Compound, Symmetry, System, Method, Result
Y2Ni4RuGa3, #115, -, r2SCAN, spontaneous magnetization 0.001 T; P(E_F) -2 %
Ta12Cr, R-3m, -, r2SCAN, V/N 18.1 Å^3/atom
Cs2MgZn2Se4, #12, -, r²SCAN+rVV10, distance between the nearest zinc and selenium atoms 2.40 Å; distance between the nearest magnesium and selenium atoms 2.73 Å; distance between the nearest cesium and selenium atoms 3.61 Å
TiIrO4, #65, -, r2SCAN, bulk modulus B_0 264 GPa
Sc3MnC3, Cmcm, -, r2SCAN, calculated band gap E_g 0.00 eV
K2Co(NO2)2Cl2, P-1, -, r²SCAN+U, EFG tensor eigenvalue V_zz for Cl 6.80 ×10²¹ V/m²; Cl quadrupolar asymmetry parameter η_Q 0.24; Cl quadrupolar coupling constant C_Q (absolute value) 13.4 MHz; position of the highest-frequency peak in the chlorine NQR spectrum 6.78 MHz
PbAl2Se2S2, Cccm, -, HSE06, calculated band gap E_g 3.02 eV
Hf2Co2In, #71, -, r2SCAN, Fermi-level density of states 0.55 per eV per atom
Tl3Pb4, I4/mmm, -, r2SCAN, ρλ product along the least favorable axis 17.0 ×10⁻¹⁶ Ω m²
barium monotelluride, #194, -, r²SCAN+rVV10, valence-band separation E_v1 − E_v2 0.55 eV
Ti3SnN2, #194, -, r2SCAN, plasma frequency 3.75 eV; Fermi-surface rms average of v_F 3.25 ×10⁵ m/s; ρ_0 × λ 12.8 ×10⁻¹⁶ Ω m²; plasma frequency along the direction where it is lowest 3.68 eV; maximum plasma energy ħω_p 3.78 eV; ρλ product along the best axis 12.5 ×10⁻¹⁶ Ω m²
Li2PbCl4, #122, -, r²SCAN shifted to the HSE06 gap, refractive index in the long-wavelength limit 1.87; electronic part of the relative permittivity (ε_el) 3.49; n(589 nm) 1.92; zero-frequency electronic birefringence Δn(0) 0.044; birefringence at 589 nm 0.049; Abbe's number 26
Ni4GaGe3, Pmc21, -, r2SCAN, average atomic basin volume of nickel from Bader analysis 11.7 Å³; average atomic basin volume of gallium from Bader analysis 13.7 Å³; average atomic basin volume of germanium from Bader analysis 15.2 Å³
Tl2Cu2SnS4, #72, 119Sn Mössbauer parameters, r2SCAN, Sn isomer shift δ (vs. CaSnO3 or SnO2) 1.47 mm/s; ΔE_Q(Sn) -0.38 mm/s; EFG tensor eigenvalue V_zz for Sn 4.56 ×10²¹ V/m²; Sn quadrupolar asymmetry parameter η_Q 0.14
LaIn2Sn, #123, -, r2SCAN, real part of the dielectric constant at a wavelength of 633 nm -17; ε_2 at 633 nm 21
Ni3PdO, #221, -, r2SCAN, L* (CIELAB colour) 77; CIE a* 3; CIE 1976 b* coordinate -1; chroma in the CIE L*a*b* colour space 3